Simulation summary

Q: What does r2SCAN give for the (10-10) surface of Cd2SSe (space group P63mc) (11.0 Å film)?
A: The surface energy per unit area is 0.45 J/m2.